* HfNi2Zn [No. 194]: r2SCAN DOS at the Fermi level 0.56 per eV per atom
* Ti2CrRu [P4/mmm]: r2SCAN DOS at the Fermi level 0.92 per eV per atom
* V6C5 [P3112]: r2SCAN DOS at the Fermi level 0.51 per eV per atom
* Mn3Ru [No. 71]: r2SCAN DOS at the Fermi level 0.49 per eV per atom